Within DFT-r2SCAN, substitutional aluminum on the gallium site in GaNbZr (space group I4/mmm, No. 139) (substituted fraction x = 1/10) is found to have a substitution energy of 0.52 eV.

The (110) face of AgKC<sub>2</sub> (space group P4/mmm, No. 123) (film thickness 6.0 Å) was studied in r2SCAN+rVV10, where its surface formation energy equals 0.24 J/m^2.

A neutral silicon monovacancy (site 5 of 5) in Si<sub>5</sub>C (space group Cmc2<sub>1</sub>, No. 36) (60-atom simulation cell, C-rich chemical potentials) was studied in DFT-r2SCAN, where its formation enthalpy equals 1.43 eV.

Within DFT (LDA), a neutral B vacancy (next to 4 As) in Ga3B3NAs5 (space group P2) (24-atom cell, from the pure elements) (remark: doubtful: it includes the strain energy of another functional's geometry) is found to have a formation enthalpy of -0.10 eV.

The (10-10) face of SnZn<sub>3</sub>Y<sub>4</sub> (space group R-3m, No. 166) (film thickness 7.3 Å) was studied in DFT-PBEsol, where its electronic DOS in a window of about ±0.2 eV centered on the Fermi energy equals 0.934 states/eV per atom.

Within DFT-PBEsol, CaCs<sub>2</sub>H<sub>4</sub> (space group I4/mmm, No. 139) is found to have a conduction-band effective mass of 0.61 m₀.

A neutral silicon antisite on the cobalt site (next to 4 Co, 4 Ir and 5 Si) in Co<sub>3</sub>IrSi<sub>2</sub> (space group Pmc2<sub>1</sub>, No. 26) (relative to the pure elements, supercell of 24 atoms) was studied in MACE-MPA-0 (machine-learned potential), where its formation enthalpy equals 0.37 eV.

A neutral zinc monovacancy in ZnN<sub>2</sub>O<sub>6</sub> (space group Pa-3, No. 205) (simulation box of 36 atoms) was studied in DFT-r2SCAN, where its cell spin magnetic moment equals 2.001 μB and its maximum site-projected spin moment equals 0.113 μB.

A neutral tungsten monovacancy in MoW<sub>2</sub>TaSe<sub>8</sub> (space group P-6m2, No. 187) (simulation box of 36 atoms) was studied in rVV10, where its electronic DOS in a window of about ±0.4 eV centered on the Fermi energy equals 0.463 states/eV per atom.

A neutral manganese monovacancy in Co<sub>3</sub>MnHf<sub>2</sub> (space group R-3m, No. 166) (simulation box of 24 atoms) was studied in PBEsol+DMFT, where its largest long-lived d-shell local moment in the paramagnetic state equals 1.494 μB and its instantaneous d-shell moment (maximum over sites) equals 2.441 μB.

Within vdW-DF-cx, a 2D slab of MgCaP<sub>2</sub>Se<sub>6</sub> (space group R3, No. 146) (number of layers: 4) is found to have a conduction-band effective mass of 0.49 m₀.

The (110) face of Al<sub>4</sub>Co<sub>5</sub>W (space group P4/mmm, No. 123) (film thickness 5.9 Å) was studied in DFT-r2SCAN, where its ⟨d<sub>NN</sub>⟩ equals 2.426 Å, its z<sub>max</sub> − z<sub>min</sub> of the slab's atomic positions equals 4.216 Å and its minimum nearest-neighbour distance equals 2.388 Å.

Substitutional silver on the magnesium site in Pd<sub>2</sub>ScMg<sub>2</sub> (space group P-3m1, No. 164) (substituted fraction x = 1/12) was studied in DFT-HSE06, where its electronic DOS in a window of about ±0.4 eV centered on the Fermi energy equals 0.430 states/eV per atom.

Within DFT-r2SCAN, Al<sub>12</sub>NiCo<sub>3</sub>Ta<sub>8</sub> (space group R-3m, No. 166) is found to have a volume per atom of 14.5 Å³/atom.

Substitutional indium on the zinc site in ZnBaSe<sub>2</sub> (space group P4<sub>2</sub>/m, No. 84) (substituted fraction x = 1/8) was studied in DFT-r2SCAN, where its substitution energy equals 1.77 eV.

Within DFT-r2SCAN, Pd6AuCu2Sn3 (space group Pmmm) is found to have a lattice parameter along the a axis of 3.871 Å, a cell parameter along the b axis of 4.049 Å and a lattice parameter c of 12.14 Å.

The (100) face of Ni<sub>8</sub>PtCo<sub>4</sub> (space group C2/m, No. 12) (film thickness 7.8 Å) was studied in DFT-r2SCAN, where its surface formation energy equals 2.54 J/m^2.

Within HSE12s, the (11-20) face of AuRbTe (space group P6<sub>3</sub>/mmc, No. 194) (film thickness 7.0 Å) is found to have a VBM depth below vacuum of 4.75 eV.

Cd<sub>4</sub>Rb<sub>2</sub>Cs<sub>2</sub>SbAs<sub>3</sub> (space group I4mm, No. 107) was studied in vdW-DF-cx (remark: doubtful: it includes the strain energy of another functional's geometry), where its ΔH<sub>f</sub> equals -0.51 eV atom⁻¹.

The (10-10) surface of Sc2Ir3Ga (space group P-3m1) (7.6 Å film) was studied in DFT-HSE06 (remark: doubtful: it includes the strain energy of another functional's geometry), where its surface formation energy equals 2.40 J/m^2.

A neutral palladium monovacancy in AuPd<sub>3</sub>P<sub>8</sub> (space group R-3, No. 148) (relative to the pure elements, supercell of 24 atoms) was studied in DFT-HSE06 (remark: doubtful: it includes the strain energy of another functional's geometry), where its formation enthalpy equals 4.73 eV.

A 2D slab of Mo<sub>3</sub>W<sub>2</sub>Se<sub>10</sub> (space group Cm, No. 8) (layer number N = 1) was studied in r2SCAN+D3(BJ), where its ⟨d<sub>NN</sub>⟩ equals 2.526 Å, its separation of the outermost nuclei along the surface normal equals 3.322 Å, its lattice parameter along the a axis equals 3.303 Å and its cell parameter along the b axis equals 28.61 Å.

AuAgIr<sub>2</sub>Ti<sub>8</sub> (space group I4/mmm, No. 139) was studied in r2SCAN-L, where its volume per atom equals 16.3 Å³/atom.

Within DFT-HSE06, the (11-20) face of CsNiCl3-type rubidium cobalt trichloride (film thickness 13.8 Å) (remark: doubtful: the cell's symmetry or starting geometry may have kept it from a lower structure) is found to have a VBM depth below vacuum of 7.26 eV.